DFT results

1. trigonal Ba3FeNb2O9 (P-3m1): Boltzmann equation in the hybrid HSE06 fractional contribution of the wave-like channel to κph at T = 300 K (BTE, HSE06 force constants) 12.79 %, HSE06 average phonon linewidth-to-frequency ratio at 300 K 2.5 %
2. monoclinic La2N2S (C2/c): Boltzmann equation in the hybrid HSE06 fractional contribution of the wave-like channel to κph at T = 300 K (BTE, HSE06 force constants) 7.00 %, max/min LTC anisotropy at 300 K (DFT-HSE06 + BTE) 1.29, phonon thermal conductivity κph at 300 K in the direction of poorest heat conduction, calculated with HSE06 2.40 W/(m·K), HSE06 mean relative line width of the phonon modes at 300 K from the Peierls-Boltzmann equation 2.81 %, average κL at 300 K (HSE06, BTE) 2.75 W/(m·K)